Calculated properties

C_3≡Si• defect near the interface of SiO2 on the polar faces of 4H-SiC, 0.8 Å into the 4H-SiC from interface 1, the Si face, (0001), of 4H-SiC against SiO2, total charge -1, reaction: Si-H + H in a bond of the channel → bare Si + H2 | r2SCAN meta-GGA (remark: one path at one site in one model; the bonds that change differ from those named; an end point may not be fully relaxed; the path dips below its end; the same calculation in HSE06 missed its lab check) | energy of the final state relative to the neutral dangling bond alone, H2 in the gas and an electron at the conduction edge of 4H-SiC: 0.10 eV